At the HSE06 on r²SCAN+rVV10 geometries level, an interstitial O at the 180° domain wall on (010) in polar orthorhombic (Pca21) HfO2 (with the tetragonal pattern reversed and the polar layers in register, which is locally Pbca, charge -2, defect at (0, 0, 0.5) of the non-polar parent's cell, one defect per 53 Å² of wall, wall moving with oxygen crossing the cation plane) (remark: not checked against measurements) shows a barrier for the same area of wall without the defect of 0.930 eV. At the RPBE//rev-vdW-DF2 level, the reaction Rh(C2H4)2(Cp)* → Rh(cyclo[CCHCHCHCH])(C2H4)2* + H* on Rh(111) precovered with 1.9 (Cp) per nm² (1.57 nm² cell) (remark: the reactant is unbound in this method, so this means little) shows an activation barrier from the adsorbed reactant of 0.39 eV. At the r2SCAN level, Cu at the [0001] Σ13 (31-40) symmetric tilt grain boundary in hcp Ru (substituting for Ru 0.9 Å from the boundary plane, one solute atom per 0.83 nm²) (remark: this method missed its lab check) shows a segregation energy from a substitutional site in bulk Ru (negative if bound) of -0.56 eV. According to r²SCAN+rVV10, the reaction Si-C + H2 → Si-H + H-C of one molecule with one Si-C bond in amorphous SiBCN with 8% H (modelled as Si28B24N54C8H10) (at one 1.9 Å bond picked as typical, with the attacked Si bonded to 3 N and 1 C, and the leaving C to 2 B and 2 Si at angles of 99°, 107° and 119° to the bond) (remark: this method missed its lab check on reaction energies; the glass is a bond-switching model; this glass's gap and easiest reactions may be those of defects) has a free energy of reaction (each gas at 1 bar, 25 °C) of 1.24 eV, a free energy of reaction (each gas at 1 bar, 400 °C) of 1.75 eV and a free energy of reaction (each gas at 1 bar, 900 °C) of 2.44 eV. According to LDA, AlN in the wurtzite structure ((0001) film at -1% biaxial strain, uniform polarization reversal through the layered hexagonal structure) (remark: the same calculation in r2SCAN+rVV10 missed its lab check; real films switch at far lower fields) has an intrinsic coercive field from the path's steepest slope (forward) of 43.1 MV/cm and an intrinsic coercive field from the path's steepest slope (backward) of 43.4 MV/cm. At the HSE06 level, monoclinic (P21/c) ZrO2 with La on 6.25% of the cation sites and V on 6.25% of the cation sites (stress-free, one quasi-random Zr28La2V2O64 cell) (remark: not checked against measurements) shows a shortest edge of the pseudocubic cell of 5.165 Å, a middle edge of the pseudocubic cell of 5.183 Å and a longest edge of the pseudocubic cell of 5.410 Å. At the ωB97M-V//r²SCAN+rVV10 level, trimethylchlorosilane (TMCS) on a bare (111)-oriented Cu2O substrate (coverage 0.81 per nm², intact) (remark: not checked against measurements; at best metastable, as a reacted form is lower in r2SCAN+rVV10) shows an adsorption energy (negative if bound) of -1.17 eV. At the HSE06 ΔSCF on r²SCAN+rVV10 geometries level, a C atom (in a molecule with no bond to the surface; bonded to O and 2 C; one of 2 alike) of intact adsorbed hexafluoroacetylacetone (enol) on α-cristobalite SiO2(101) with 4.9 Q³ silanols/nm² (coverage 0.61 per nm²) (remark: its lab check passed, but had no case like this; less sure, as electrons probably drifted into a level that the hole pulls down) shows a core-level C 1s binding energy (from the vacuum level of the adsorbate-free surface, calibrated to one measured line) of 294.41 eV. At the r²SCAN+rVV10 level, the reaction B-N + HF → B-F + H-N of one molecule with one B-N bond in amorphous sp²-bonded BN (at one 1.46 Å bond picked as typical, with the attacked B bonded to 3 N, and the leaving N to 3 B at angles of 121° and 129° to the bond) (remark: barely checked against measurements; the glass is a bond-switching model; probably about 0.2 eV too low, to judge by coupled cluster on molecules) shows a transition-state energy (relative to the free gas and the empty glass) of 0.62 eV and an activation barrier (from the molecule's lowest state beside the bond) of 1.18 eV. At the scalar-relativistic CCSD(T) level, an isolated neutral Ar–Mo atom pair (lowest electronic state found, relative to the separate atoms) (remark: not checked against measurements) shows an interaction energy (0.35 Å apart) of 3761.4 eV, an interaction energy (0.4 Å apart) of 2624.3 eV, an interaction energy (0.45 Å apart) of 1871.4 eV, an interaction energy (0.5 Å apart) of 1377.7 eV, an interaction energy (0.6 Å apart) of 801.6 eV and an interaction energy (0.7 Å apart) of 493.9 eV. According to r²SCAN with HSE06 band edges, Ta on Cd's site in zinc-blende CdS in F-43m (remark: a further charge may be stable) has a highest stable charge of 3 e and a lowest stable charge of 0.00 e. At the r²SCAN ΔSCF level, C on O's site next to a vacancy of O in α-Al2O3 in R-3c (charge 0, atom: Al with 4 O at 1.80 to 2.15 Å and 1 C at 1.87 Å, 1.9 Å from the defect) (remark: such values missed their lab check, which had only other elements) shows a core-level Al 2p binding-energy shift (relative to the perfect crystal) of -1.39 eV, an initial-state part of the Al 2p shift (relative to the perfect crystal) of -1.12 eV and a final-state (screening) part of the Al 2p shift (relative to the perfect crystal) of -0.27 eV. According to r²SCAN+rVV10, polar orthorhombic (Pca21) ZrO2 with Si on 6.25% of the cation sites and Ce on 6.25% of the cation sites (stress-free, one quasi-random Zr28Si2Ce2O64 cell) has a volume per cation site of 34.08 Å³ and a mean polar displacement of the anions from their fluorite sites of 0.242 Å. According to LAK on r²SCAN geometries, an In atom (bonded to 5 O; to 6 O without the defect; 2.73 Å from the defect) at an O vacancy holding one H (charge +1; as H on metal; the missing O was bonded to 2 In and 1 Ga; nearest metals Ga at 2.0 Å, In at 2.1 Å, In at 2.7 Å, Ga at 3.0 Å and Zn at 3.3 Å) in amorphous InGaZnO4 of low density (5.53 g/cm³) (remark: such values missed their lab check, which had only other elements; a learned potential made the glass) has a quadrupole coupling C_Q of ¹¹⁵In of 229 MHz. At the HSE06 ΔSCF on r²SCAN+rVV10 geometries level, an S atom (in CH3O3S, which has no bond to the surface; bonded to 3 O and C; accepting an H bond from N) of reacted MeSO3H (split into CH3O3S (with no bond to the surface) and H (on N)) on β-Si3N4(0001) (6.0 NH2/nm², 6.0 NH/nm²) (coverage 0.67 per nm²) (remark: not checked against measurements; other products may be lower) shows a core-level S 2p3/2 binding-energy shift (relative to S bonded to 3 O and C in gaseous MeSO3H) of -3.15 eV. At the transition-state theory on r²SCAN+rVV10 (no better than guessing on published processes) level, the initial uptake of bis(ethylcyclopentadienyl)ruthenium after the inhibitor bis(dimethylamino)dimethylsilane (100 Pa; a layer with a one-molecule gap in each cell wherever it stays, which leaves SiOCH with none) on amorphous WO3 with 4.1 OH per nm² (a model of tungsten's native oxide) versus methylated amorphous SiO2 (a model of SiOCH), with 2.8 Si-CH3 and 1.4 OH per nm² (precursor at 10 Pa) (remark: this method missed its lab check on sticking probabilities; first steps on ideal surfaces, not a film's selectivity; one patch of a glass that a learned potential made; the slab may have a lower form; this approach missed its lab check on selectivity; uptake on SiOCH may be too high; uptake on oxidised W is rough) shows a log10 of the uptake rate on oxidised W over that on SiOCH (250 °C) of 5.1 and a log10 of the uptake rate on oxidised W over that on SiOCH (350 °C) of 3.4. At the transition-state theory on r²SCAN+rVV10 level, the reaction SiH4(g) → SiH3* + H* (dissociative adsorption; SiH3 goes to the C atom and H to the Si atom) at an atom of a step's edge and the lower terrace's nearest (bare C and bare Si) on otherwise hydrogen-covered (0001) face of 4H-SiC with bilayer steps (2.62 nm² cell) (remark: this method missed its lab check on barriers) shows a log10 of the rate of crossing the barrier in s⁻¹ (from the gas at 1 Torr, per free site, 1100 °C) of 3.8, a log10 of the rate of crossing the barrier in s⁻¹ (from the gas at 1 Torr, per free site, 1350 °C) of 3.9 and a log10 of the rate of crossing the barrier in s⁻¹ (from the gas at 1 Torr, per free site, 1600 °C) of 4.0. At the r²SCAN+rVV10 level, single Li atom on freestanding pristine monolayer GaS (at the transition state for passing through) shows a distance from the sheet's mid-plane of 0.49 Å, a Bader charge of Li of 0.87 e, a Hirshfeld moment of Li of 0.03 μB, a net spin moment of 1 μB, a shortest Li-S distance of 2.30 Å and a shortest Li-Ga distance of 2.45 Å. According to rev-vdW-DF2, the formation of Ti(N(CH3)2)2Cl* and Al(CH3)2Cl* from Ti(N(CH3)2)2Cl2* and Al(CH3)2* on the Al termination of γ-TiAl(110) has a Ti-Cl distance in the transition state (breaking bond) of 3.04 Å, a Cl-Al distance in the transition state (forming bond) of 2.57 Å, a magnitude of the transition state's imaginary frequency (rigid slab) of 66 cm-1, a net Bader charge on the adsorbate in the transition state of -2.21 e and a zero-point correction to the forward barrier of 0.00 eV. At the LAK on r²SCAN geometries level, an O atom (bonded to 1 In, 1 Ga and 1 Zn at 1.82 to 2.24 Å) in amorphous In-Ga-Zn oxide (In:Ga:Zn = 2:2:1) (defect-free, quenched sample 1) (remark: such values missed their lab check; a learned potential made the glass) shows a quadrupole coupling C_Q of ¹⁷O of 6.06 MHz. At the harmonic transition-state theory on rev-vdW-DF2 level, the reaction C2H5* → CH3* + CH2* on Si-terminated tetragonal WSi2(112) (remark: this method missed its lab check on barriers) shows a log10 of the forward rate constant in s⁻¹ (200 °C) of -13.1, a log10 of the forward rate constant in s⁻¹ (300 °C) of -8.6 and a log10 of the forward rate constant in s⁻¹ (400 °C) of -5.4. At the RPBE//r²SCAN+rVV10 level, the etch step H2O2(g) → H2O (near the surface, with no covalent bond to it) + O (on its neighbour Ge and a further Si), with the surface's Ge-Si parted (the first reaction of H2O2 near the Si-Ge back bond of (*Ge)(*Si)(*SiH)SiH; Ge in place of one of the site's Si neighbours) on mono-H-terminated Si(100)-(2×1) (one H bonded to each dimer atom) (1.18 nm² cell) (remark: r2SCAN+rVV10 missed its lab check on barriers; another bond may react more easily) shows an activation barrier (from the adsorbed state) of 0.85 eV, a transition-state energy (relative to the separated reactants) of 0.99 eV, a reverse barrier of 4.21 eV and an overall barrier (largest rise from any state to a later one) of 0.99 eV. At the HSE06 level, O interstitial in amorphous In-Ga-O (In:Ga = 3:1) (at a site where it rests at charge 0 as a peroxide ion, with O bonded to In at 2.20 Å, In at 2.24 Å, and O bonded to Ga at 1.89 Å, In at 2.14 Å) (remark: a learned potential made the glass; not checked against measurements, and a related check on crystals missed; the RPA puts such levels lower in energy; one site in one model) shows a transition level below conduction band (0/-2) of 0.56 eV. At the PBE0-D3(BJ) level, the gas-phase reaction Hf(OMe)3(OSiMe3) → Hf(OMe)3 + OSiMe3 (remark: not checked against measurements) shows a bond dissociation enthalpy at 298 K of 546.4 kJ/mol and a reaction entropy at 298 K and 1 bar of 213 J/(mol K).